Compound; Symmetry; Functional; Mean distance from the Nb site to its 14 nearest neighbours [Å]
NbZrGe2Si2; C2; DFT (PBEsol); 2.950